Simulation summary

## monoclinic ZrO2 [P21/c], H–H defect pair (H_i–H_i), charge -1, spin 1/2, about C1 symmetry, nucleus: Zr with 7 O at 2.06 to 2.28 Å, 3.32 Å from the atom with the most spin
PBEsol on HSE06 geometries results
remark: hardly checked against measurements for such a metal; this charge is never the stable one; the orbital term is left out, and may be large; the isotropic part lacks core polarization
axial ⁹¹Zr hyperfine coupling b (A∥ = a + 2b): -1.59 MHz